DFT results

Rb6O (space group C2/m)
functional: optB86b-vdW
formation energy from the elements: -0.46 eV per atom

Ti₄Cu₃Li₂Na₃O₁₂ (space group C2/m)
functional: r2SCAN+U
remark: without LO-TO splitting
maximum zone-center phonon frequency (no LO-TO splitting): 755 cm⁻¹